## Sc3MgH4 (P4/mmm)
PBE results
density: 2.65 g/cm³
energy above competing phases: 10 meV/atom
cohesive energy: 3.37 eV/atom
states at Fermi level: 0.45 per eV per atom

## GdCoC2 (Amm2)
r2SCAN results
density: 8.15 g/cm³
energy above competing phases: 14 meV/atom
cohesive energy: 6.33 eV/atom
states at Fermi level: 0.32 per eV per atom